Computed values

Compound & Space group & Case & Functional & Net spin on the atom (in its Voronoi cell) [electrons] \\
\hline
monoclinic HfO2 & - & Ir interstitial defect, charge +2, spin 1/2, about Ci symmetry, nucleus: Hf with 7 O at 2.04 to 2.26 Å, 3.78 Å from the atom with the most spin, mean of 2 alike & DD-PBE0 on HSE06 geometries & -0.001 \\
4H-SiC & P63mc & Ti–N complex (Ti_Si–N_i), 4H polytype, charge +2, spin 1/2, on the quasi-cubic site of Si, about Cs symmetry, nucleus: C with 3 Si at 1.85 to 1.87 Å and 1 Ti at 1.96 Å, 2.71 Å from the atom with the most spin, mean of 2 alike & r2SCAN on HSE06 geometries & 0.033 \\
monoclinic ZrO2 & P21/c & N–Ta complex (N_O–Ta_Zr), charge -1, spin 1/2, on the O site with 4 Zr at a mean 2.21 Å, about C1 symmetry, nucleus: Zr with 6 O at 2.07 to 2.32 Å and 1 N at 2.19 Å, 3.26 Å from the atom with the most spin & PBEsol on HSE06 geometries & 0.080 \\
ordered Hf0.5Zr0.5O2 & Pc & Co at the Hf position, polar orthorhombic phase, Hf and Zr in alternate (001) planes, charge -3, spin 1, about C1 symmetry, nucleus: Hf with 8 O at 2.03 to 2.88 Å, 4.7 Å from the atom with the most spin & HSE & 0.000 \\